* scheelite-type MoBaO4, In at the Mo position (In_Mo), 1/4 substitution: DFT (r2SCAN) length of lattice vector a 5.710 Å, c-axis length 12.69 Å, mean dopant–neighbour distance over the 4 closest atoms 2.057 Å, per-atom volume change ΔV/V0 2.808 %